Compound; System; Functional; Br height change z(131.8 fs) − z(0) [Å]
hydroxylated monoclinic HfO2(-111), with 2.3 terminal OH and 2.3 bridging OH per nm², then modified (OH replaced by Br: 3.1 per nm²); recoil ejection of Br from the surface, kick along the outward normal to the Br atom, which has 2 Br-Hf bonds to the surface and lies 0.29 Å below the highest atom, 1.31 nm² cell at 0 K, one trajectory after a recoil of 6.028 eV; r²SCAN molecular dynamics; 3.51